compound & space group & method & result \\
\hline
Ag1 Cd2 In1 Se4 & I-42m, no. 121 & Boltzmann equation in r2SCAN & share of the lattice thermal conductivity that is tunnelling between modes at 300 K by the Boltzmann equation in r2SCAN 5.59 %; ratio of the best direction's lattice thermal conductivity to the worst's at 300 K by the Boltzmann equation in r2SCAN 1.08; lattice thermal conductivity in its worst direction at 300 K by the Boltzmann equation in r2SCAN 1.88 W/(m K); mean width of the phonons, as a share of their frequency, at 300 K by the Boltzmann equation in r2SCAN 3.88 %; mean lattice thermal conductivity at 300 K by the Boltzmann equation in r2SCAN 1.93 W/(m K); mean lattice thermal conductivity in r2SCAN at 300 K in grains of 20 nm 0.745 W/(m K) \\
Ca2 S1 Te2 Zn1 & Cmc21, no. 36 & Boltzmann equation in r2SCAN & share of the lattice thermal conductivity that is tunnelling between modes at 300 K by the Boltzmann equation in r2SCAN 4.59 %; ratio of the lattice thermal conductivity in r2SCAN at 300 K in the best direction to that in the worst 1.73; mean width of the phonons, as a share of their frequency, in r2SCAN at 300 K 2.4 % \\
tetradymite (Bi2Te2S) & R-3m & Boltzmann equation in r2SCAN+rVV10 & share of the lattice thermal conductivity that is tunnelling between modes at 300 K by the Boltzmann equation in r2SCAN 5.29 %; ratio of the best direction's lattice thermal conductivity to the worst's at 300 K by the Boltzmann equation in r2SCAN 3.54; lattice thermal conductivity in r2SCAN with dispersion forces at 300 K in the worst direction 0.765 W/(m K); mean width of the phonons, as a share of their frequency, in r2SCAN with dispersion forces at 300 K 2.9 %; mean lattice thermal conductivity at 300 K by the Boltzmann equation in r2SCAN 2.06 W/(m K) \\
Bi1 Sb3 Se6 & P21/m, no. 11 & Boltzmann equation in r2SCAN+rVV10 & share of the lattice thermal conductivity that is tunnelling between modes at 300 K by the Boltzmann equation in r2SCAN 40.77 %; ratio of the best direction's lattice thermal conductivity to the worst's at 300 K by the Boltzmann equation in r2SCAN 4.25; lattice thermal conductivity in its worst direction at 300 K by the Boltzmann equation in r2SCAN 0.23 W/(m K); mean width of the phonons, as a share of their frequency, at 300 K by the Boltzmann equation in r2SCAN 6.71 %; mean lattice thermal conductivity at 300 K by the Boltzmann equation in r2SCAN 0.58 W/(m K) \\
Au1 K1 Se2 & P4/mbm, no. 127 & Boltzmann equation in r2SCAN & share of the lattice thermal conductivity that is tunnelling between modes at 300 K by the Boltzmann equation in r2SCAN 2.99 %; ratio of the best direction's lattice thermal conductivity to the worst's at 300 K by the Boltzmann equation in r2SCAN 11.01; lattice thermal conductivity in its worst direction at 300 K by the Boltzmann equation in r2SCAN 0.63 W/(m K); mean width of the phonons, as a share of their frequency, at 300 K by the Boltzmann equation in r2SCAN 3.04 %; mean lattice thermal conductivity in r2SCAN at 300 K 2.73 W/(m K) \\
Cs1 Te3 Y1 Zn1 & Cmcm, no. 63 & Boltzmann equation in r2SCAN+rVV10 & share of the lattice thermal conductivity that is tunnelling between modes at 300 K by the Boltzmann equation in r2SCAN 7.65 %; ratio of the best direction's lattice thermal conductivity to the worst's at 300 K by the Boltzmann equation in r2SCAN 3.54; lattice thermal conductivity in its worst direction at 300 K by the Boltzmann equation in r2SCAN 0.55 W/(m K); mean width of the phonons, as a share of their frequency, at 300 K by the Boltzmann equation in r2SCAN 2.23 %; mean lattice thermal conductivity at 300 K by the Boltzmann equation in r2SCAN 1.24 W/(m K) \\
Bi4 O7 & P-1, no. 2 & Boltzmann equation in r2SCAN+rVV10 & share of the lattice thermal conductivity that is tunnelling between modes at 300 K by the Boltzmann equation in r2SCAN 37.03 %; ratio of the best direction's lattice thermal conductivity to the worst's at 300 K by the Boltzmann equation in r2SCAN 1.62; lattice thermal conductivity in its worst direction at 300 K by the Boltzmann equation in r2SCAN 1.02 W/(m K); mean width of the phonons, as a share of their frequency, at 300 K by the Boltzmann equation in r2SCAN 5.52 %; mean lattice thermal conductivity at 300 K by the Boltzmann equation in r2SCAN 1.34 W/(m K); mean lattice thermal conductivity in r2SCAN with dispersion forces at 300 K in grains of 20 nm 0.995 W/(m K) \\
alpha-CaAlF5 & C2/c & Boltzmann equation in r2SCAN & share of the lattice thermal conductivity that is tunnelling between modes at 300 K by the Boltzmann equation in r2SCAN 12.70 %; ratio of the lattice thermal conductivity in r2SCAN at 300 K in the best direction to that in the worst 1.74; lattice thermal conductivity in r2SCAN at 300 K in the worst direction 3.29 W/(m K); mean width of the phonons, as a share of their frequency, in r2SCAN at 300 K 4.1 %; mean lattice thermal conductivity at 300 K by the Boltzmann equation in r2SCAN 4.68 W/(m K) \\
ullmannite-type BiIrSe & - & Boltzmann equation in r2SCAN+rVV10 & share of the lattice thermal conductivity that is tunnelling between modes at 300 K by the Boltzmann equation in r2SCAN 0.51 %; ratio of the best direction's lattice thermal conductivity to the worst's at 300 K by the Boltzmann equation in r2SCAN 1.00; lattice thermal conductivity in its worst direction at 300 K by the Boltzmann equation in r2SCAN 13.93 W/(m K); mean width of the phonons, as a share of their frequency, at 300 K by the Boltzmann equation in r2SCAN 0.29 %; mean lattice thermal conductivity in r2SCAN with dispersion forces at 300 K 13.9 W/(m K) \\
Ag2 Be1 Ge1 O4 & I-4, no. 82 & Boltzmann equation in r2SCAN & share of the lattice thermal conductivity that is tunnelling between modes at 300 K by the Boltzmann equation in r2SCAN 15.95 %; ratio of the lattice thermal conductivity in r2SCAN at 300 K in the best direction to that in the worst 1.55; lattice thermal conductivity in r2SCAN at 300 K in the worst direction 1.25 W/(m K); mean width of the phonons, as a share of their frequency, in r2SCAN at 300 K 4.2 %; mean lattice thermal conductivity at 300 K by the Boltzmann equation in r2SCAN 1.71 W/(m K) \\
Ga1 La3 O6 & Cmc21, no. 36 & Boltzmann equation in r2SCAN & share of the lattice thermal conductivity that is tunnelling between modes at 300 K by the Boltzmann equation in r2SCAN 11.48 %; ratio of the best direction's lattice thermal conductivity to the worst's at 300 K by the Boltzmann equation in r2SCAN 1.65; lattice thermal conductivity in its worst direction at 300 K by the Boltzmann equation in r2SCAN 2.54 W/(m K); mean width of the phonons, as a share of their frequency, at 300 K by the Boltzmann equation in r2SCAN 2.58 %; mean lattice thermal conductivity in r2SCAN at 300 K 3.2 W/(m K) \\
NaGeTe2 & P-1 & Boltzmann equation in r2SCAN & share of the lattice thermal conductivity that is tunnelling between modes at 300 K by the Boltzmann equation in r2SCAN 13.42 %; ratio of the best direction's lattice thermal conductivity to the worst's at 300 K by the Boltzmann equation in r2SCAN 3.08; lattice thermal conductivity in its worst direction at 300 K by the Boltzmann equation in r2SCAN 0.44 W/(m K); mean width of the phonons, as a share of their frequency, at 300 K by the Boltzmann equation in r2SCAN 3.55 %; mean lattice thermal conductivity in r2SCAN at 300 K 0.763 W/(m K) \\
K2 Mg3 P4 Si1 & C222, no. 21 & Boltzmann equation in r2SCAN & share of the lattice thermal conductivity that is tunnelling between modes at 300 K by the Boltzmann equation in r2SCAN 10.72 %; ratio of the best direction's lattice thermal conductivity to the worst's at 300 K by the Boltzmann equation in r2SCAN 3.08; lattice thermal conductivity in its worst direction at 300 K by the Boltzmann equation in r2SCAN 0.81 W/(m K); mean width of the phonons, as a share of their frequency, at 300 K by the Boltzmann equation in r2SCAN 2.41 %; mean lattice thermal conductivity at 300 K by the Boltzmann equation in r2SCAN 1.94 W/(m K) \\
Mg1 O4 Te1 & P2/c, no. 13 & Boltzmann equation in r2SCAN & share of the lattice thermal conductivity that is tunnelling between modes at 300 K by the Boltzmann equation in r2SCAN 2.26 %; ratio of the best direction's lattice thermal conductivity to the worst's at 300 K by the Boltzmann equation in r2SCAN 1.65; lattice thermal conductivity in r2SCAN at 300 K in the worst direction 10.29 W/(m K); mean width of the phonons, as a share of their frequency, at 300 K by the Boltzmann equation in r2SCAN 1.02 %; mean lattice thermal conductivity at 300 K by the Boltzmann equation in r2SCAN 12.60 W/(m K) \\
Cu2BeGeTe4 & I-4 & Boltzmann equation in r2SCAN+rVV10 & share of the lattice thermal conductivity that is tunnelling between modes at 300 K by the Boltzmann equation in r2SCAN 0.46 %; ratio of the best direction's lattice thermal conductivity to the worst's at 300 K by the Boltzmann equation in r2SCAN 1.08; lattice thermal conductivity in its worst direction at 300 K by the Boltzmann equation in r2SCAN 11.99 W/(m K); mean width of the phonons, as a share of their frequency, at 300 K by the Boltzmann equation in r2SCAN 0.93 %; mean lattice thermal conductivity in r2SCAN with dispersion forces at 300 K 12.66 W/(m K) \\
stannite Cu2ZnGeS4 & - & Boltzmann equation in r2SCAN & share of the lattice thermal conductivity that is tunnelling between modes at 300 K by the Boltzmann equation in r2SCAN 1.78 %; ratio of the best direction's lattice thermal conductivity to the worst's at 300 K by the Boltzmann equation in r2SCAN 1.15; lattice thermal conductivity in its worst direction at 300 K by the Boltzmann equation in r2SCAN 8.39 W/(m K); mean width of the phonons, as a share of their frequency, in r2SCAN at 300 K 2.4 %; mean lattice thermal conductivity at 300 K by the Boltzmann equation in r2SCAN 9.20 W/(m K) \\